{"formula": "Sn2ZrS3Te3", "sg": "P3m1, no. 156", "case": "ε_[11-20] = +1.6%, uniaxial", "xc": "mTASK", "density of states within about 0.2 eV of the Fermi energy [states/eV per atom]": 0.148}
{"formula": "Co4NiPt4Cu", "sg": "Cm, no. 8", "case": "at 3 GPa", "xc": "hybrid DFT (HSE06)", "density of states within about 0.2 eV of the Fermi energy [states/eV per atom]": 0.339, "spin polarisation near the Fermi level [%]": -21.20, "maximum spin magnetic moment on a single atom [μB]": 2.297}
{"formula": "VNbCN", "sg": "C2/m, no. 12", "case": "at 6 GPa", "xc": "DFT (r2SCAN)", "density of states within about 0.2 eV of the Fermi energy [states/eV per atom]": 0.353}
{"formula": "LaTiNi2Ge2", "sg": "P-3m1, no. 164", "xc": "AM05", "density of states within about 0.2 eV of the Fermi energy [states/eV per atom]": 0.643}
{"formula": "MgCu2ZnO4", "sg": "Pmm2, no. 25", "xc": "LDA (VWN)", "density of states within about 0.2 eV of the Fermi energy [states/eV per atom]": 0.400, "maximum spin magnetic moment on a single atom [μB]": 0.000}
{"formula": "body-centered cubic niobium", "case": "ε_[001] = -2%, uniaxial", "xc": "hybrid DFT (HSE06)", "density of states within about 0.2 eV of the Fermi energy [states/eV per atom]": 1.256, "Fermi velocity averaged over the Fermi surface [10⁵ m/s]": 6.656}
{"formula": "Mn3Pd4", "sg": "C2/m", "xc": "DFT-LDA", "remark": "not the ground state", "density of states within about 0.2 eV of the Fermi energy [states/eV per atom]": 0.664, "spin polarisation near the Fermi level [%]": -39.28, "maximum spin magnetic moment on a single atom [μB]": 3.726}
{"formula": "YTi2Ir2", "sg": "I4/mmm, no. 139", "xc": "DFT (r2SCAN)", "density of states within about 0.2 eV of the Fermi energy [states/eV per atom]": 0.918}
{"formula": "HfIr", "sg": "Pm-3m, no. 221", "case": "fixed TiIr cell", "xc": "vdW-DF-cx", "density of states within about 0.2 eV of the Fermi energy [states/eV per atom]": 0.783, "Fermi velocity averaged over the Fermi surface [10⁵ m/s]": 6.757}
{"formula": "FePdNi", "sg": "I4mm", "xc": "WC", "density of states within about 0.2 eV of the Fermi energy [states/eV per atom]": 0.803, "Fermi velocity averaged over the Fermi surface [10⁵ m/s]": 3.813, "spin polarisation near the Fermi level [%]": -56.85, "maximum spin magnetic moment on a single atom [μB]": 2.848}
{"formula": "WCo3CuAl3", "sg": "P4mm", "xc": "DFT (PBEsol)", "density of states within about 0.2 eV of the Fermi energy [states/eV per atom]": 0.898, "spin polarisation near the Fermi level [%]": -39.98, "maximum spin magnetic moment on a single atom [μB]": 1.657}
{"formula": "Sr2MgAg4Ga3", "sg": "P-4m2, no. 115", "xc": "MS0", "density of states within about 0.2 eV of the Fermi energy [states/eV per atom]": 0.491}